Relaxed structures from a DFT study of SiH3OCH(CH3)2 adsorbed on Si/Ti-terminated Ti5Si3(0001)

They can include metastable forms and reference structures, such as a clean host or a free molecule. Learned potentials proposed many of the starting structures, and made any amorphous part.

A slab (C3H10OSi37Ti54, net moment 2.1 μB), relaxed in rev-vdW-DF2 with the first 48 atoms held:
105
Lattice="12.894 0 0 -6.447 11.1665 0 0 0 25" pbc="T T F"
Si 6.447 0.807 6
Si 2.525 1.458 6
Si 10.369 1.458 6
Ti 0 1.858 6
Ti 4.838 2.793 6
Ti 8.056 2.793 6
Si 0 4.529 6
Si 3.922 5.18 6
Si 8.972 5.18 6
Ti 6.447 5.58 6
Ti -1.609 6.515 6
Ti 1.609 6.515 6
Si 6.447 8.251 6
Si -2.525 8.902 6
Si 2.525 8.902 6
Ti 0 9.303 6
Ti -4.838 10.237 6
Ti 4.838 10.237 6
Ti 4.298 0 7.276
Ti 8.596 0 7.276
Ti -2.149 3.722 7.276
Ti 2.149 3.722 7.276
Ti -4.298 7.444 7.276
Ti 4.298 7.444 7.276
Ti 1.609 0.929 8.552
Ti 11.285 0.929 8.552
Ti 6.447 1.864 8.552
Si 3.922 2.264 8.552
Si 8.972 2.264 8.552
Si 0 2.915 8.552
Ti 4.838 4.651 8.552
Ti 8.056 4.651 8.552
Ti 0 5.586 8.552
Si -2.525 5.987 8.552
Si 2.525 5.987 8.552
Si 6.447 6.637 8.552
Ti -1.609 8.373 8.552
Ti 1.609 8.373 8.552
Ti 6.447 9.308 8.552
Si -3.922 9.709 8.552
Si 3.922 9.709 8.552
Si 0 10.36 8.552
Ti 4.298 0 9.829
Ti 8.596 0 9.829
Ti -2.149 3.722 9.829
Ti 2.149 3.722 9.829
Ti -4.298 7.444 9.829
Ti 4.298 7.444 9.829
Ti -1.569 6.534 11.034
Ti 1.57 6.534 11.033
Ti 0 9.288 11.039
Si 6.447 0.774 11.11
Si 2.551 1.468 11.083
Si 10.342 1.469 11.084
Ti 0 1.816 11.078
Ti 4.861 2.814 11.087
Ti 8.033 2.814 11.085
Si 3.873 5.208 11.123
Si 9.021 5.207 11.122
Ti 6.447 5.551 11.09
Si 6.447 8.226 11.079
Si -2.555 8.919 11.103
Si 2.554 8.919 11.102
Ti -4.866 10.253 11.08
Ti 4.865 10.253 11.082
Si 0 4.491 11.166
Ti 4.278 0.007 12.542
Ti 8.616 0.004 12.542
Ti 2.15 3.678 12.541
Ti 10.746 3.679 12.541
Ti 4.332 7.474 12.528
Ti 8.561 7.473 12.528
Ti 1.639 0.925 13.469
Ti 11.255 0.925 13.469
Ti 6.447 1.871 13.469
Ti 4.837 4.648 13.48
Ti 8.055 4.647 13.479
Si -2.547 5.982 13.538
Si 2.547 5.981 13.537
Ti -1.526 8.33 13.495
Ti 1.523 8.328 13.495
Ti 6.447 9.297 13.468
Si 0 10.376 13.634
Si 3.963 2.278 13.707
Si 8.932 2.277 13.703
Si 0 2.849 13.659
Ti 0 5.568 13.695
Si 6.447 6.594 13.705
Si -3.943 9.719 13.689
Si 3.943 9.719 13.692
H -1.621 8.09 15.322
H 1.621 8.089 15.322
Si 0 7.749 15.484
O 0 6.011 15.727
H -1.33 3.729 16.332
H 1.286 3.707 16.339
H 0 8.229 16.906
H -2.173 5.146 17.015
H 2.149 5.108 17.029
C -0.011 5.305 17.016
C -1.291 4.497 17.119
C 1.255 4.475 17.128
H -0.006 6.102 17.779
H -1.34 3.997 18.098
H 1.287 3.973 18.105

A slab (C3H10OSi37Ti54, net moment 2.8 μB), relaxed in rev-vdW-DF2 with the first 48 atoms held:
105
Lattice="12.894 0 0 -6.447 11.1665 0 0 0 25" pbc="T T F"
Si 6.447 0.807 6
Si 2.525 1.458 6
Si 10.369 1.458 6
Ti 0 1.858 6
Ti 4.838 2.793 6
Ti 8.056 2.793 6
Si 0 4.529 6
Si 3.922 5.18 6
Si 8.972 5.18 6
Ti 6.447 5.58 6
Ti -1.609 6.515 6
Ti 1.609 6.515 6
Si 6.447 8.251 6
Si -2.525 8.902 6
Si 2.525 8.902 6
Ti 0 9.303 6
Ti -4.838 10.237 6
Ti 4.838 10.237 6
Ti 4.298 0 7.276
Ti 8.596 0 7.276
Ti -2.149 3.722 7.276
Ti 2.149 3.722 7.276
Ti -4.298 7.444 7.276
Ti 4.298 7.444 7.276
Ti 1.609 0.929 8.552
Ti 11.285 0.929 8.552
Ti 6.447 1.864 8.552
Si 3.922 2.264 8.552
Si 8.972 2.264 8.552
Si 0 2.915 8.552
Ti 4.838 4.651 8.552
Ti 8.056 4.651 8.552
Ti 0 5.586 8.552
Si -2.525 5.987 8.552
Si 2.525 5.987 8.552
Si 6.447 6.637 8.552
Ti -1.609 8.373 8.552
Ti 1.609 8.373 8.552
Ti 6.447 9.308 8.552
Si -3.922 9.709 8.552
Si 3.922 9.709 8.552
Si 0 10.36 8.552
Ti 4.298 0 9.829
Ti 8.596 0 9.829
Ti -2.149 3.722 9.829
Ti 2.149 3.722 9.829
Ti -4.298 7.444 9.829
Ti 4.298 7.444 9.829
Ti 0 1.844 11.04
Ti -4.877 10.256 11.033
Ti 4.877 10.256 11.034
Si 6.447 0.782 11.079
Si 2.554 1.474 11.102
Si 10.339 1.475 11.103
Ti 4.865 2.809 11.081
Ti 8.028 2.809 11.08
Si 0 4.497 11.11
Si 3.895 5.191 11.084
Si 8.998 5.19 11.083
Ti 6.447 5.539 11.077
Ti -1.586 6.537 11.087
Ti 1.586 6.536 11.085
Si -2.574 8.93 11.123
Si 2.573 8.929 11.122
Ti 0 9.273 11.09
Si 6.447 8.213 11.166
Ti 4.331 0.03 12.528
Ti 8.562 0.028 12.528
Ti 2.169 3.726 12.542
Ti 10.725 3.728 12.542
Ti 4.299 7.402 12.541
Ti 8.597 7.4 12.541
Ti 1.523 0.884 13.495
Ti 11.369 0.885 13.496
Ti 6.447 1.854 13.468
Ti 4.809 4.646 13.469
Ti 8.085 4.646 13.469
Ti 0 5.594 13.469
Ti -1.609 8.37 13.48
Ti 1.608 8.369 13.479
Si -3.9 9.704 13.537
Si 3.9 9.704 13.539
Si 0 2.931 13.634
Si 3.943 2.275 13.692
Si 8.952 2.274 13.689
Si -2.485 6 13.706
Si 2.486 5.999 13.703
Si 6.447 6.571 13.658
Ti 6.447 9.29 13.695
Si -0.001 10.318 13.704
H 1.62 0.645 15.322
H 11.272 0.645 15.323
Si -0.001 0.304 15.484
O 6.446 9.732 15.727
H 5.152 7.431 16.337
H 7.768 7.445 16.332
H 0 0.783 16.907
H 4.293 8.836 17.026
H -4.279 8.859 17.017
C 6.453 9.025 17.016
C 5.184 8.2 17.125
C 7.73 8.214 17.12
H 6.45 9.822 17.779
H 5.149 7.697 18.103
H 7.776 7.712 18.098

A slab (C3H10OSi37Ti54, net moment 0.3 μB), relaxed in rev-vdW-DF2 with the first 48 atoms held:
105
Lattice="12.894 0 0 -6.447 11.1665 0 0 0 25" pbc="T T F"
Si 6.447 0.807 6
Si 2.525 1.458 6
Si 10.369 1.458 6
Ti 0 1.858 6
Ti 4.838 2.793 6
Ti 8.056 2.793 6
Si 0 4.529 6
Si 3.922 5.18 6
Si 8.972 5.18 6
Ti 6.447 5.58 6
Ti -1.609 6.515 6
Ti 1.609 6.515 6
Si 6.447 8.251 6
Si -2.525 8.902 6
Si 2.525 8.902 6
Ti 0 9.303 6
Ti -4.838 10.237 6
Ti 4.838 10.237 6
Ti 4.298 0 7.276
Ti 8.596 0 7.276
Ti -2.149 3.722 7.276
Ti 2.149 3.722 7.276
Ti -4.298 7.444 7.276
Ti 4.298 7.444 7.276
Ti 1.609 0.929 8.552
Ti 11.285 0.929 8.552
Ti 6.447 1.864 8.552
Si 3.922 2.264 8.552
Si 8.972 2.264 8.552
Si 0 2.915 8.552
Ti 4.838 4.651 8.552
Ti 8.056 4.651 8.552
Ti 0 5.586 8.552
Si -2.525 5.987 8.552
Si 2.525 5.987 8.552
Si 6.447 6.637 8.552
Ti -1.609 8.373 8.552
Ti 1.609 8.373 8.552
Ti 6.447 9.308 8.552
Si -3.922 9.709 8.552
Si 3.922 9.709 8.552
Si 0 10.36 8.552
Ti 4.298 0 9.829
Ti 8.596 0 9.829
Ti -2.149 3.722 9.829
Ti 2.149 3.722 9.829
Ti -4.298 7.444 9.829
Ti 4.298 7.444 9.829
Ti 4.851 2.801 11.043
Ti 8.019 2.817 11.03
Ti 6.449 5.537 11.031
Si 6.447 0.773 11.103
Si 2.553 1.474 11.109
Si 10.319 1.487 11.125
Ti -0.008 1.827 11.085
Si 0.003 4.5 11.085
Si 3.892 5.197 11.106
Ti -1.575 6.535 11.085
Ti 1.581 6.53 11.08
Si 6.447 8.194 11.125
Si -2.549 8.92 11.086
Si 2.544 8.913 11.077
Ti -0.001 9.271 11.082
Ti -4.869 10.247 11.083
Ti 4.862 10.252 11.09
Si 9.003 5.198 11.151
Ti 2.136 3.736 12.543
Ti -2.117 3.751 12.543
Ti -4.258 7.458 12.543
Ti 4.252 7.462 12.527
Ti 2.139 11.117 12.526
Ti -2.141 11.15 12.543
Ti 1.602 0.925 13.469
Ti 11.291 0.928 13.478
Ti 6.443 1.954 13.499
Si 8.99 2.241 13.528
Ti 4.918 4.603 13.503
Ti 0.017 5.56 13.473
Si 6.437 6.664 13.533
Ti -1.625 8.401 13.473
Ti 1.617 8.378 13.466
Ti 6.449 9.312 13.48
Si 3.909 2.257 13.64
Si 0.007 2.875 13.7
Ti 8.059 4.651 13.659
Si -2.468 6.019 13.681
Si 2.504 5.999 13.69
Si -3.954 9.736 13.696
Si 3.959 9.73 13.708
Si 0 10.334 13.693
H 6.731 2.011 15.323
H 5.1 4.817 15.331
Si 6.201 3.58 15.486
O 7.715 4.461 15.675
H 9.454 5.2 16.438
H 9.464 2.729 16.702
H 5.782 3.332 16.903
C 8.565 4.692 16.851
H 7.551 6.552 17.289
C 8.974 3.362 17.456
C 7.839 5.624 17.804
H 8.102 2.825 17.859
H 6.935 5.147 18.209
H 9.684 3.532 18.279
H 8.498 5.884 18.645

A slab (C3H10OSi37Ti54, net moment 2.9 μB), relaxed in rev-vdW-DF2 with the first 48 atoms held:
105
Lattice="12.894 0 0 -6.447 11.1665 0 0 0 25" pbc="T T F"
Si 6.447 0.807 6
Si 2.525 1.458 6
Si 10.369 1.458 6
Ti 0 1.858 6
Ti 4.838 2.793 6
Ti 8.056 2.793 6
Si 0 4.529 6
Si 3.922 5.18 6
Si 8.972 5.18 6
Ti 6.447 5.58 6
Ti -1.609 6.515 6
Ti 1.609 6.515 6
Si 6.447 8.251 6
Si -2.525 8.902 6
Si 2.525 8.902 6
Ti 0 9.303 6
Ti -4.838 10.237 6
Ti 4.838 10.237 6
Ti 4.298 0 7.276
Ti 8.596 0 7.276
Ti -2.149 3.722 7.276
Ti 2.149 3.722 7.276
Ti -4.298 7.444 7.276
Ti 4.298 7.444 7.276
Ti 1.609 0.929 8.552
Ti 11.285 0.929 8.552
Ti 6.447 1.864 8.552
Si 3.922 2.264 8.552
Si 8.972 2.264 8.552
Si 0 2.915 8.552
Ti 4.838 4.651 8.552
Ti 8.056 4.651 8.552
Ti 0 5.586 8.552
Si -2.525 5.987 8.552
Si 2.525 5.987 8.552
Si 6.447 6.637 8.552
Ti -1.609 8.373 8.552
Ti 1.609 8.373 8.552
Ti 6.447 9.308 8.552
Si -3.922 9.709 8.552
Si 3.922 9.709 8.552
Si 0 10.36 8.552
Ti 4.298 0 9.829
Ti 8.596 0 9.829
Ti -2.149 3.722 9.829
Ti 2.149 3.722 9.829
Ti -4.298 7.444 9.829
Ti 4.298 7.444 9.829
Ti -0.004 1.814 11.033
Ti -4.85 10.245 11.039
Ti 4.874 10.263 11.033
Si 6.442 0.779 11.083
Si 2.554 1.474 11.102
Ti 4.864 2.809 11.082
Ti 8.019 2.815 11.076
Si 0 4.473 11.123
Si 3.9 5.193 11.08
Si 8.994 5.198 11.083
Ti 6.446 5.55 11.082
Ti -1.58 6.525 11.087
Ti 1.583 6.53 11.088
Si 6.447 8.218 11.102
Si -2.553 8.918 11.11
Si 2.573 8.931 11.123
Ti 0.007 9.272 11.087
Si 10.335 1.478 11.168
Ti 4.313 0.016 12.542
Ti 8.557 0.02 12.541
Ti 2.191 3.735 12.527
Ti 10.708 3.746 12.54
Ti 4.308 7.402 12.527
Ti 8.59 7.424 12.542
Ti 1.528 0.878 13.496
Ti 6.429 1.841 13.47
Si 0.006 2.937 13.538
Ti 4.829 4.657 13.469
Ti 8.067 4.678 13.47
Ti -0.003 5.591 13.479
Ti -1.603 8.37 13.47
Ti 1.604 8.374 13.479
Ti 6.451 9.405 13.496
Si 3.907 9.693 13.539
Si -3.908 9.701 13.633
Ti 11.269 0.938 13.696
Si 3.942 2.278 13.692
Si 8.916 2.297 13.654
Si -2.494 6.015 13.706
Si 2.49 6.007 13.701
Si 6.445 6.614 13.692
Si -0.009 10.319 13.706
H 1.37 1.081 15.323
H 6.196 9.44 15.323
Si -6.184 11.015 15.485
O 11.652 0.718 15.727
H 9.012 0.743 16.337
H 10.329 3.004 16.332
H -5.769 10.776 16.908
C 11.042 1.076 17.016
H -0.918 3.033 17.017
H 3.354 10.465 17.027
C 9.694 0.389 17.126
C 10.976 2.588 17.12
H 11.732 0.677 17.78
H 9.241 0.608 18.103
H 10.563 2.878 18.098

A slab (C3H10OSi37Ti54, net moment 0.3 μB), relaxed in rev-vdW-DF2 with the first 48 atoms held:
105
Lattice="12.894 0 0 -6.447 11.1665 0 0 0 25" pbc="T T F"
Si 6.447 0.807 6
Si 2.525 1.458 6
Si 10.369 1.458 6
Ti 0 1.858 6
Ti 4.838 2.793 6
Ti 8.056 2.793 6
Si 0 4.529 6
Si 3.922 5.18 6
Si 8.972 5.18 6
Ti 6.447 5.58 6
Ti -1.609 6.515 6
Ti 1.609 6.515 6
Si 6.447 8.251 6
Si -2.525 8.902 6
Si 2.525 8.902 6
Ti 0 9.303 6
Ti -4.838 10.237 6
Ti 4.838 10.237 6
Ti 4.298 0 7.276
Ti 8.596 0 7.276
Ti -2.149 3.722 7.276
Ti 2.149 3.722 7.276
Ti -4.298 7.444 7.276
Ti 4.298 7.444 7.276
Ti 1.609 0.929 8.552
Ti 11.285 0.929 8.552
Ti 6.447 1.864 8.552
Si 3.922 2.264 8.552
Si 8.972 2.264 8.552
Si 0 2.915 8.552
Ti 4.838 4.651 8.552
Ti 8.056 4.651 8.552
Ti 0 5.586 8.552
Si -2.525 5.987 8.552
Si 2.525 5.987 8.552
Si 6.447 6.637 8.552
Ti -1.609 8.373 8.552
Ti 1.609 8.373 8.552
Ti 6.447 9.308 8.552
Si -3.922 9.709 8.552
Si 3.922 9.709 8.552
Si 0 10.36 8.552
Ti 4.298 0 9.829
Ti 8.596 0 9.829
Ti -2.149 3.722 9.829
Ti 2.149 3.722 9.829
Ti -4.298 7.444 9.829
Ti 4.298 7.444 9.829
Ti 4.877 2.813 11.031
Ti 8.018 2.813 11.03
Ti 6.447 5.565 11.043
Si 2.575 1.486 11.124
Si 10.319 1.486 11.125
Ti 0 1.83 11.091
Si 0 4.507 11.076
Si 3.892 5.198 11.105
Si 9.001 5.197 11.104
Ti -1.583 6.532 11.082
Ti 1.581 6.532 11.081
Si 6.447 8.219 11.109
Si -2.553 8.914 11.086
Si 2.552 8.914 11.085
Ti 0 9.263 11.085
Ti -4.861 10.259 11.084
Ti 4.861 10.26 11.085
Si 6.447 0.77 11.15
Ti -2.111 3.755 12.527
Ti 2.109 3.754 12.527
Ti -4.28 7.446 12.543
Ti 4.28 7.449 12.543
Ti -2.14 11.125 12.544
Ti 2.141 11.124 12.543
Ti 1.605 0.924 13.478
Ti 11.287 0.925 13.48
Si 3.893 2.26 13.531
Si 9.001 2.26 13.53
Ti 4.917 4.609 13.501
Ti 7.973 4.606 13.502
Ti 0 5.577 13.466
Ti -1.641 8.372 13.473
Ti 1.641 8.372 13.473
Ti 6.447 9.316 13.468
Si 6.447 6.652 13.641
Ti 6.446 1.862 13.655
Si 0 2.872 13.709
Si -2.503 5.999 13.693
Si 2.503 5.998 13.69
Si -3.961 9.723 13.697
Si 3.962 9.723 13.7
Si 0 10.293 13.681
H 4.824 4.333 15.327
H 8.069 4.335 15.328
Si 6.447 4.003 15.486
O 6.448 2.253 15.669
H 6.366 0.367 16.438
C 6.374 1.389 16.855
H 4.215 1.519 16.906
H 6.446 4.487 16.904
H 8.524 1.412 17.087
C 5.07 1.652 17.585
C 7.623 1.591 17.692
H 5.044 2.673 17.994
H 7.665 2.612 18.099
H 4.963 0.944 18.42
H 7.625 0.884 18.534
